DFT results

Formula & Symmetry & Case & Theory & Volume [A^3/atom] \\
\hline
GaKSe3 & Cmc2_1, orthorhombic & - & r²SCAN & 27.5 \\
ZrY2N3 & P-3m1, trigonal & at 16 GPa & HSE06 & 12.6 \\
AsP & P-3m1, trigonal & - & r2SCAN+D4 & 23.5 \\
NbHfScO6 & P-31c, trigonal & - & SevenNet-0 (machine-learned potential) & 12.4 \\